Simulation summary

compound, space group, theory, mean distance from V to its 2 nearest neighbours [Å]
Ti5VSn2O2, "Amm2, orthorhombic", r²SCAN, 2.061